## alpha-Al2O3 [R-3c], Ge on Al's site next to interstitial O, charge 0, spin 1/2, about C1 symmetry, nucleus: Al with 6 O at 1.82 to 2.13 Å, 1.85 Å from the atom with the most spin
PBEsol on HSE06 geometries results
remark: this charge is never the stable one
²⁷Al CQ: -8.87 MHz
site spin magnetisation (Voronoi-cell integration): -0.004 electrons

## wurtzite aluminum nitride [P63mc], (Ga_Al–Va_N) defect complex, charge -2, spin 1/2, about Cs symmetry, nucleus: Al with 4 N at 1.86 to 1.90 Å, 5.25 Å from the atom with the most spin, mean of 2 alike
r2SCAN on HSE06 geometries results
²⁷Al CQ: -2.87 MHz
site spin magnetisation (Voronoi-cell integration): 0.010 electrons